Simulation summary

crystal; symmetry; case; functional; remark; result
H-elimination step cyclo[CH₂CH₂CH₂CHCH]* → cyclo[CH₂CH₂CHCHCH]* + H* on an Al₃Sc(111) slab with Al/Sc termination; -; -; rev-vdW-DF2; this method missed its lab check; "forward barrier Ea,fwd, referenced to the adsorbed reactant 0.63 eV; transition-state energy referenced to the vapor-phase reactant -0.22 eV"
amorphous InGaZnO4 of low density (5.24 g/cm³); -; "In atom (with a share of the trapped electrons; neighbours O at 2.11, 2.15 and 2.17 Å; nearest metal Ga at 2.61 Å; 3.44 Å from the defect) at an O vacancy holding one H (charge -1; as H on metal; the missing O was bonded to 2 Ga and 1 Zn; nearest metals Ga at 1.7 Å, Ga at 1.8 Å, Zn at 3.1 Å, Zn at 3.3 Å and In at 3.4 Å)"; LAK on r²SCAN geometries; "such values missed their lab check, which had only other elements; a learned potential made the glass; metals trap two of the electrons, and in HSE06 such forms are almost never as stable as charge +1; the sign means little, as η is near 1"; "¹¹⁵In quadrupolar coupling constant C_Q 264 MHz; electric-field-gradient (EFG) asymmetry η 0.93"
interstitial Na in amorphous Ta₂O₅; -; +1 charge state, average over supercells; DD-PBE0 on r²SCAN geometries; "not checked against measurements; a learned potential made the glass"; activation barrier for moving 10 Å from the ground-state site 1.51 eV
β-Si3N4(0001) with 6.0 NH2 and 6.0 NH per nm²; -; reaction N-H* + MoF6 → N-MoF5* + HF (first ligand exchange), 1.50 nm² cell; transition-state theory on r²SCAN+rVV10; "this method missed its lab check on barriers; a lower path may exist"; log10 k (s⁻¹) for barrier crossing from the adsorbed state, 400 °C 5.7
the reaction Rh(cod)(Cp)* + O* → Rh(cod)* + cyclo[CH(O)CHCHCHCH]* on Rh(111) precovered with 7.6 O per nm²; -; 1.57 nm² cell, cod: 1,5-cyclooctadiene; r²SCAN+rVV10//rev-vdW-DF2; "the same calculation in rev-vdW-DF2 missed its lab check on clean surfaces' barriers; the layer rearranges into a higher form than its reference, and a lower one may exist; the barrier may be too high, as the path starts above the reactants' lowest state; the search may have missed a lower arrangement of the layer; the barrier may be too low, as DFT didn't follow the whole path; the path may rise further; only an estimate, as no saddle converged; the slab's lower magnetic state isn't used"; transition-state energy relative to the separately adsorbed reactants 1.63 eV
ordered Hf₀.₅Zr₀.₅O₂; Pc; interstitial nitrogen atom (Nᵢ), polar orthorhombic phase, Hf and Zr in alternate (001) planes, charge +1, C1 symmetry, local vibrational mode: the only one; RPBE at r²SCAN's lattice; its lab check passed, but had no case like this; ν_harm 990 cm⁻¹
3C polytype of SiC (F-43m) in which antimony substitutes for 0.926% of the carbon atoms (4.5×10²⁰ dopants per cm³); -; periodic dopants in charge state q = 0, undoped lattice parameters from r2SCAN, w/o SOC; LAK on r²SCAN geometries; not checked against measurements; "rigid-band EF − E_CBM of the pure host at equal electron concentration 0.295 eV; N(EF) of the undoped host with rigid bands filled to the same electron concentration 2.4e+21 per eV per cm³"
amorphous MoO3 with 4.1 OH per nm² (a model of molybdenum's native oxide); -; reaction Ru(dmpd)2 → Ru(dmpd)* + dmpd* (Ru(dmpd)2 = bis(2,4-dimethylpentadienyl)ruthenium), 1.46 nm² cell, gas at 10 Pa; transition-state theory on rev-vdW-DF2//r²SCAN+rVV10; "this method missed its lab check on sticking probabilities; a structure isn't fully relaxed; from a constrained structure, not a true saddle; includes a surface proton's move; its electronic state is in doubt; one patch of a glass that a learned potential made; the product can fall back, so it assumes a further step that takes 1 s; with estimated vibrations"; "log10(net TOF / s⁻¹) at 150 °C, without competing reactions -20.4; log10(net TOF / s⁻¹) at 250 °C, without competing reactions -20.0; log10(net TOF / s⁻¹) at 350 °C, without competing reactions -19.7; log10(net TOF / s⁻¹) at 450 °C, without competing reactions -19.5"
Ir (iridium); Fm-3m; isolated [110] wire in vacuum, 0.45 nm in diameter,, 3 atoms per unit cell, T = 300 K, transport along the wire axis; r²SCAN; "not checked against measurements; the relaxation wasn't fully converged; magnetic here, unlike the bulk, perhaps spuriously; functionals differ widely on its moments; very sensitive to the Fermi level; a lower magnetic state may have been missed"; "ballistic Landauer conductance at μ − EF = -0.2 eV 4.17 G₀; ballistic Landauer conductance at μ − EF = -0.1 eV 3.77 G₀; ballistic Landauer conductance at μ − EF = +0.1 eV 1.65 G₀; ballistic Landauer conductance at μ − EF = +0.2 eV 2.62 G₀"
Pt; Fm-3m; N migration by the interstitial mechanism, path: the lowest for long-range travel; PBEsol; this method missed its lab check; "migration energy Em at ΔV/V0 = -1.5% (hydrostatic) 1.823 eV; migration energy Em at ΔV/V0 = +1.5% (hydrostatic) 1.743 eV; diffusion barrier with -2% equibiaxial strain applied in the (111) plane (most favourable orientation) 1.607 eV; diffusion barrier with +2% equibiaxial strain applied in the (111) plane (most favourable orientation) 1.514 eV; diffusion barrier for the most favourable orientation under uniaxial [100] loading, strain -1% 1.703 eV; diffusion barrier for the most favourable orientation under uniaxial [100] loading, strain +1% 1.733 eV"
the gas-phase dissociation Al(acac)⁺ → Al⁺ + acac; -; acac: acetylacetonato; ωB97M-V//ωB97X-D3(BJ); not checked against measurements; E_diss at 0 K 3.98 eV
solid Si5H8Cl4 (SMILES Cl[SiH2][Si]([SiH2]Cl)([SiH2]Cl)[SiH2]Cl); -; molecular crystal, sp. gr. I-4, Z(primitive) = 1; rev-vdW-DF2; "this method missed its lab check on differences between like compounds; this functional's sublimation energies depend on the pseudopotentials"; "static energy of sublimation ΔE_sub, phonons and molecular vibrations excluded 122.0 kJ mol⁻¹; sublimation enthalpy ΔH_sub at 298 K 115.6 kJ mol⁻¹; negative of the intermolecular lattice energy 139.7 kJ mol⁻¹; conformational energy change from the in-crystal to the relaxed gas-phase geometry -17.8 kJ mol⁻¹"
free pair of neutral ruthenium and silver atoms; -; lowest electronic state found, unrestricted calculation; scalar-relativistic MP2; unlike r2SCAN's; "net unpaired electron count at an internuclear distance of 1.4 Å 1; net unpaired electron count at an internuclear distance of 1.5 Å 1; net unpaired electron count at an internuclear distance of 1.6 Å 1"
a-HfO₂ with a surface OH coverage of 6.7 per nm²; -; "reaction C3H9OSi* + H* → C3H10OSi at a full inhibitor layer of methoxytrimethylsilane (bound by SiMe3(OMe) + H* → SiC3H9* + CH4O; 2.5 per nm²), 1.19 nm² supercell"; transition-state theory on ωB97M-V//r²SCAN+rVV10; "r2SCAN+rVV10 missed its lab check on layers' densities and losses; one patch of a glass that a learned potential made"; "log10(net TOF / s⁻¹) at 150 °C, without competing reactions -8.8; log10(net TOF / s⁻¹) at 250 °C, without competing reactions -3.6; log10(net TOF / s⁻¹) at 350 °C, without competing reactions -0.2; log10(net TOF / s⁻¹) at 450 °C, without competing reactions 2.3"
polar orthorhombic (space group No. 29) ZrO₂ co-substituted with Gd (12.5% of cation sites) and Si (6.25% of cation sites) plus compensating O-site vacancies (3.12% of O sites); -; fully relaxed, single Zr₂₆Gd₄Si₂O₆₂ SQS; r²SCAN; the polar phase is strongly distorted; "εr^S (static, mean) 30.8; static dielectric constant along the long a axis at fixed strain 23.3; ε22^S (static) 28.7; clamped static relative permittivity along the polar axis c 40.5"
gas-phase dissociative electron attachment e⁻ + Hf(EtCp)(NMe2) → Hf(NMe2) + EtCp⁻; -; -; PBE0-D3(BJ)//ωB97X-D3(BJ); not checked against measurements; reaction threshold energy from thermochemistry at 0 K 2.50 eV
diffusion of the Al self-interstitial along the Σ5 (210)[001] symmetric tilt grain boundary in CsCl-type RuAl; -; -; r²SCAN; "not checked against measurements; the defect's lowest form includes an antisite, and might come apart; a path might leave an antisite behind"; "lowest activation energy for migration along the boundary minus that in the bulk 0.63 eV; migration barrier in the easiest direction minus the bulk's, plus the segregation energy -2.64 eV"
wurtzite GaN alloyed with Zn and Ti at 8.33% and 8.33% of the cation sites, respectively; -; (0001) film, equibiaxial strain 0%, one SQS realization (Ga₄₀Zn₄Ti₄N₄₈), single polarization domain; r²SCAN; not checked against measurements; "C11 336 GPa; C12 135 GPa; C13 103 GPa; C33 353 GPa; C44 88 GPa"
a free-standing (112) film of 5 cation layers cut from tetragonal (P42/nmc) ZrO2; -; indexed on a 3.6 × 3.6 × 5.2 Å cell, bare, held to its symmetry; HSE06 on r²SCAN+rVV10 geometries; "not checked against measurements; keeps its phase only while its symmetry is held; the k-mesh can miss a band edge"; "ionisation energy (mean of both faces) 6.27 eV; Eea averaged over the two sides 1.43 eV; theoretical band gap (counting any surface states) 4.85 eV"
a-SiO₂ with a surface OH coverage of 4.1 per nm²; -; "bis(ethylcyclopentadienyl)ruthenium adsorbed on a full inhibitor layer of (diethylamino)trimethylsilane (bound by SiMe3(NEt2) + H* → SiC3H9* + C4H11N; 2.8 per nm²), less one molecule per cell,, supercell area 1.45 nm², p_gas = 10 Pa"; transition-state theory on optB88-vdW//r²SCAN+rVV10; "not checked against measurements; one patch of a glass that a learned potential made; the slab has a lower form; with estimated vibrations"; log10 of the fractional coverage of physisorbed or chemisorbed intact molecules in equilibrium with the gas at 250 °C, not counting reactions -4.6
an O vacancy with 2 N in place of 2 O beside it near the interface of amorphous SiO2 on amorphous InGaZnO4; -; 1.2 Å into the amorphous InGaZnO4 from interface 2; HISS; "one site in one model; one charge is only metastable; the glass itself may hold the carrier; the same calculation in HSE06 missed its lab check"; ε(0/-1) − E_VBM, a-InGaZnO₄ 4.13 eV
interstitial Cu in amorphous Ge₂As₃Se₅; -; +1 charge state, average over supercells; r²SCAN+rVV10 on r²SCAN geometries; "not checked against measurements; a learned potential made the glass; the guest binds to a flaw of the glass in some cells"; activation barrier for moving 10 Å from the ground-state site 0.92 eV
amorphous In-Ga-Zn-O (In:Ga:Zn = 3:2:1); -; "O atom (neighbours Ga at 1.86 Å (which has 4 O), In at 2.12 Å (4 O), In at 2.44 Å (6 O), In at 2.49 Å (6 O); 2.95 Å from the defect) at an O vacancy (charge +1; the missing O was bonded to 3 In and 1 Ga; nearest metals Ga at 1.5 Å, In at 1.9 Å, In at 2.3 Å, In at 2.9 Å and Ga at 3.7 Å)"; r²SCAN; "a learned potential made the glass; this form is never the stable one in HSE06"; "s-orbital spin population in the atom's PAW sphere 0.004 electrons; p-orbital spin population in the atom's PAW sphere 0.081 electrons"
one Zn atom on free-standing graphene with a four-atom hole (one C and its three neighbours); -; where it lands; r²SCAN+rVV10; -; "Bader partial charge of zinc 0.03 e; local magnetic moment on the Zn atom from Hirshfeld partitioning 0.01 μ_B; total spin moment M_tot 0.99 μ_B; minimum Zn–C distance 3.64 Å"
gas-phase dissociative electron attachment e⁻ + BH2(NMe2) → BH2⁻ + NMe2; -; -; r²SCAN-D4//ωB97X-D3(BJ); "not checked against measurements; a ground state's spin is unsure"; reaction threshold energy from thermochemistry at 0 K 4.84 eV
amorphous In-Ga oxide (In:Ga = 1:1); -; "O atom (bonded to 1 In and 2 Ga; 3.72 Å from the defect) at interstitial H (charge -1; as H on metal; nearest metals Ga at 1.7 Å, In at 2.0 Å, Ga at 3.3 Å, In at 3.3 Å and In at 3.4 Å)"; r²SCAN; "such values missed their lab check; a learned potential made the glass; usually not the lowest form at this charge"; "nuclear quadrupole coupling constant C_Q of ¹⁷O 4.96 MHz; electric-field-gradient (EFG) asymmetry η 0.37"
clean Si₀.₂₅Ge₀.₇₅(001)-(2×1) at the in-plane lattice constant of Si (−3.0% strain); -; reaction PH3(g) → PH2* + H* (dissociative adsorption) at the two atoms of one dimer (bare Si and bare Si), 2.36 nm² surface cell; transition-state theory on RPBE//r²SCAN+rVV10; "r2SCAN+rVV10 missed its lab check on barriers; one random arrangement of the alloy"; "common logarithm of the barrier-crossing frequency per free site, in s⁻¹, from the gas at 1 Torr and 300 °C 1.0; common logarithm of the barrier-crossing frequency per free site, in s⁻¹, from the gas at 1 Torr and 400 °C 1.2; common logarithm of the barrier-crossing frequency per free site, in s⁻¹, from the gas at 1 Torr and 500 °C 1.3; log10 k (s⁻¹) for barrier crossing from the adsorbed state, 300 °C 7.3; log10 k (s⁻¹) for barrier crossing from the adsorbed state, 400 °C 8.0; log10 k (s⁻¹) for barrier crossing from the adsorbed state, 500 °C 8.6"
reaction SiN(CH3)2* + H* → HN(CH3)2* + Si* on Si-terminated C54-TiSi2(111); -; -; harmonic transition-state theory on rev-vdW-DF2; "this method missed its lab check on barriers; the saddle is only one stage's, and another may be higher; DFT didn't follow the whole path"; "log10 of the forward rate constant in s⁻¹ at 200 °C, per site at unit coverages 1.6; log10 of the forward rate constant in s⁻¹ at 300 °C, per site at unit coverages 3.5; log10 of the forward rate constant in s⁻¹ at 400 °C, per site at unit coverages 4.9"
amorphous In-Ga-Zn-O (In:Ga:Zn = 2:1:1); -; "O atom (bonded to 2 In and 2 Zn; 2.74 Å from the defect) at an O vacancy (charge +2; the missing O was bonded to 2 In and 1 Zn; nearest metals In at 2.2 Å, Zn at 2.4 Å, In at 2.4 Å, In at 3.1 Å and Zn at 3.2 Å)"; HSE06 on r²SCAN geometries; "such values missed their lab check; a learned potential made the glass"; nuclear quadrupole coupling constant C_Q of ¹⁷O -3.20 MHz
dimerized Si(100) (2×1) fully covered by OH/H pairs, one per dimer, with the OH groups in line along one side of the row; -; O atom (bonded to 2 Si of the surface) of reacted MeSO3H (split into CH4O2S (with no bond to the surface) and O (on Si)), surface coverage 0.85 nm⁻²; r²SCAN on r²SCAN+rVV10 geometries; other products may be lower; "ground-state q_Bader(O) -1.63 e; O Bader charge (core-hole state, incl. hole charge) -0.96 e; Bader electron gain ΔN of the adsorbate in response to core ionization (overestimates the transferred charge) 0.29"
H adatom on bcc W(110), one per surface cell; -; surface cell area 114 Å²; LAK + Boltzmann transport; the same calculation in r2SCAN missed its lab check; "non-specularity 1 − p of electron scattering (0 if specular) 0.073; Δρ·d per surface, thick-film limit, averaged over current directions 1.20 μΩ cm nm; surface-scattering contribution to the resistivity–thickness product per surface, thick-film limit, current along [001] 1.38 μΩ cm nm; surface-scattering contribution to the resistivity–thickness product per surface, thick-film limit, current along [1-10] 1.02 μΩ cm nm; non-specular (diffuse) scattering cross section per defect 5.1 Å²; defect-induced increase in the resistivity-thickness product, scaled to a defect density of 1 nm⁻² 0.84 μΩ cm nm"
gas-phase reaction Zr(NMe2)3(OEt) → Zr(NMe2)3(OH) + C2H4; -; -; r²SCAN-D4//PBE0-D3(BJ); not checked against measurements; enthalpy of activation, ΔH‡, at T = 298 K for one step 259.5 kJ mol⁻¹